Computed values

formula  symmetry  case  experiment  theory  remark  result
monoclinic CSi6Sn  Pm  (100) biaxial strain, ε∥ = -2.25%, ε⊥ = 0  -  GFN1-xTB (tight binding)  -  lowest Γ-point phonon frequency excluding acoustic modes (imaginary reported as negative) -39.84 cm^-1
SnPb3Ge4  P3m1  -  -  PBEsol  -  lowest Γ-point phonon frequency excluding acoustic modes (imaginary reported as negative) 13.20 cm^-1
monoclinic As2AuGe  C2/m  (010) plane strained biaxially by -0.75%  -  r2SCAN  -  lowest Γ-point phonon frequency excluding acoustic modes (imaginary reported as negative) 54.60 cm^-1
rhombohedral ordered In0.5Al0.5As0.75Sb0.25  R3m  uniaxial strain ε = +3% along [1-100]  -  PBEsol  -  lowest Γ-point phonon frequency excluding acoustic modes (imaginary reported as negative) 28.83 cm^-1
cubic GeIr  P213  -  -  r2SCAN  -  lowest Γ-point phonon frequency excluding acoustic modes (imaginary reported as negative) 89.08 cm^-1
Sn4S7Te  R3m  -  -  PBEsol  -  lowest Γ-point phonon frequency excluding acoustic modes (imaginary reported as negative) 50.61 cm^-1
rhombohedral AlAs4Ga5P2  R3  uniaxial strain ε = +2.4% along [1-100]  -  HSE06  -  lowest Γ-point phonon frequency excluding acoustic modes (imaginary reported as negative) 68.26 cm^-1
InSb-I  -  uniaxial strain ε = -2% along [110]  unstrained InSb (F-43m): thermal conductivity = 0.166 W/(cm K) (300 K, lattice part)  PET-OMAD-S+D3(BJ) (machine-learned potential)  -  lowest Γ-point phonon frequency excluding acoustic modes (imaginary reported as negative) 184.4 cm^-1; direction-averaged lattice contribution to the thermal conductivity at 300 K 11.69 W m⁻¹ K⁻¹; directionally averaged lattice thermal conductivity at 300 K without isotope scattering 11.76 W m⁻¹ K⁻¹
trigonal Al4As3In2P3  P3m1  using the Ga2Al4P3As3 cell parameters  -  r2SCAN  -  lowest Γ-point phonon frequency excluding acoustic modes (imaginary reported as negative) 35.94 cm^-1; average high-frequency dielectric constant 8.215; long-wavelength index of refraction (isotropic average) 2.866; ne − no 0.100
monoclinic HfS3  P21/m  uniaxial strain ε = +3% along [100]  -  rVV10  -  lowest Γ-point phonon frequency excluding acoustic modes (imaginary reported as negative) 61.77 cm^-1
orthorhombic Ca2FP  Pmmn  (001) biaxial strain, ε∥ = +3%, ε⊥ = 0  -  MACE-MPA-0 (machine-learned potential)  -  lowest Γ-point phonon frequency excluding acoustic modes (imaginary reported as negative) 72.27 cm^-1
monoclinic CCa2Ge2Os2  C2/m  +2.4% shear deformation between [010] and [001]  -  PBEsol  -  lowest Γ-point phonon frequency excluding acoustic modes (imaginary reported as negative) 103.9 cm^-1
orthorhombic Hg2SeTe2Zn  Imm2  P = 3 GPa  -  PET-OMat-S (machine-learned potential)  -  lowest Γ-point phonon frequency excluding acoustic modes (imaginary reported as negative) 11.29 cm^-1
2H-Se2W  P63/mmc  +4.5% shear deformation between [11-20] and [0001]  -  rVV10  -  lowest Γ-point phonon frequency excluding acoustic modes (imaginary reported as negative) 17.29 cm^-1
orthorhombic AgHS  Aem2  (100) biaxial strain, ε∥ = +1.5%, ε⊥ = 0  -  r2SCAN+D3(BJ)  doubtful: it relaxed to a cell whose proportions differ from the given one's by over 8%  lowest Γ-point phonon frequency excluding acoustic modes (imaginary reported as negative) 49.93 cm^-1
tetragonal ordered Hg0.5Mg0.5Se0.75Te0.25  P-4m2  (100) plane strained biaxially by +1.6%  -  PBEsol  doubtful: differences from other cells or methods may come from unequal k-meshes, smearings or other settings  lowest Γ-point phonon frequency excluding acoustic modes (imaginary reported as negative) 18.39 cm^-1
hexagonal Pd3Si2Zr  P6/mmm  -  -  BEEF-vdW  -  lowest Γ-point phonon frequency excluding acoustic modes (imaginary reported as negative) -46.94 cm^-1
trigonal ordered Ga1.5Al0.5AsBi  P3m1  -  -  PBEsol  -  lowest Γ-point phonon frequency excluding acoustic modes (imaginary reported as negative) 23.50 cm^-1
orthorhombic CdHgMgS3  Imm2  -  -  r2SCAN+D3(BJ)-ATM  -  lowest Γ-point phonon frequency excluding acoustic modes (imaginary reported as negative) 31.27 cm^-1; average high-frequency dielectric constant 5.602; long-wavelength index of refraction (isotropic average) 2.367
rock-salt PbSe  Fm-3m  +2.25% shear strain between [110] and [001]  -  r2SCAN+rVV10  -  lowest Γ-point phonon frequency excluding acoustic modes (imaginary reported as negative) 37.56 cm^-1
tetragonal ordered Ta0.5Nb1.5Se  P4mm  (001) plane strained biaxially by -3%  -  HSE06+D3(BJ)  -  lowest Γ-point phonon frequency excluding acoustic modes (imaginary reported as negative) 80.21 cm^-1
orthorhombic As3B4N  Pmm2  -  -  r2SCAN  -  lowest Γ-point phonon frequency excluding acoustic modes (imaginary reported as negative) -276.9 cm^-1
cubic InLaSnSr  F-43m  -  -  PBEsol  -  lowest Γ-point phonon frequency excluding acoustic modes (imaginary reported as negative) 98.19 cm^-1
Fr5CuO2Po  P4/mmm  +1.5% uniaxial strain along [110], other dimensions held  -  PBEsol  -  lowest Γ-point phonon frequency excluding acoustic modes (imaginary reported as negative) 25.16 cm^-1